* manganese arsenide Mn2As3 (space group #167): r²SCAN 3d orbital population per Mn atom (occupied states) 5.7, centre of gravity of the occupied Mn 3d states with respect to the Fermi energy -2.95 eV, 4s orbital population per As atom (occupied states) 1.7, centre of gravity of the occupied As 4s states with respect to the Fermi energy -11.08 eV, 4p orbital population per As atom (occupied states) 3.6, centre of gravity of the occupied As 4p states with respect to the Fermi energy -3.21 eV
* double perovskite barium holmium niobate: r²SCAN 2p orbital population per O atom (occupied states) 5.1, centre of gravity of the occupied O 2p states with respect to the top of the valence band -1.67 eV